DFT results

[r2SCAN+rVV10] amorphous Si3N4 surface with 4.3 NH2 nm⁻² and 4.3 NH nm⁻², reaction N-H* + Hf(MeCp)2Me2 → N-Hf(MeCp)2Me* + CH4 (Hf(MeCp)2Me2 = dimethylbis(methylcyclopentadienyl)hafnium), cell footprint 2.33 nm² (remark: its edge-sharing tetrahedra may be unusually reactive; one patch of a glass that a learned potential made; the slab has a lower form): Hf–N bond length of the newly formed bond in the product = 2.06 Å